When a neutral Al vacancy in Al3AuHf2 in #166 (24 atoms per supercell) is calculated with DFT (PBE), the electronic DOS in a window of about ±0.4 eV centered on the Fermi energy is 0.755 states/eV per atom.
We ran r2SCAN+rVV10 on Hf substituting for Nb in ReNbSi in #189 (x_Hf = 16.7%) and found that its electronic DOS in a window of about ±0.4 eV centered on the Fermi energy is 0.471 states/eV per atom.
We ran LAK on hexagonal tungsten monocarbide in #187 and found that its electronic DOS in a window of about ±0.4 eV centered on the Fermi energy is 0.123 states/eV per atom.
We ran DFT (PBEsol) on Sr3Ba3KRb in #6 and found that its electronic DOS in a window of about ±0.4 eV centered on the Fermi energy is 1.386 states/eV per atom and its mixing energy relative to RbKBa6 and RbKSr6 in the P-6m2 structure is -0.423 meV atom⁻¹.
When a neutral Sn vacancy (next to 2 S and 4 Se) in a sheet of Sn2TaS3Se3 (27 atoms per supercell) is calculated with DFT (PBE), the electronic DOS in a window of about ±0.4 eV centered on the Fermi energy is 0.211 states/eV per atom.
We ran AM05 on Zr2CSe in R-3m (remark: doubtful) and found that its electronic DOS in a window of about ±0.4 eV centered on the Fermi energy is 0.311 states/eV per atom.
When CsBaSb4 in Pm is calculated with DFT (PBE), the electronic DOS in a window of about ±0.4 eV centered on the Fermi energy is 0.355 states/eV per atom.
When P substituting for N (site 2 of 2) in Ti2HfN3 in #71 (x_P = 6.67%) is calculated with rev-vdW-DF2, the electronic DOS in a window of about ±0.4 eV centered on the Fermi energy is 0.433 states/eV per atom.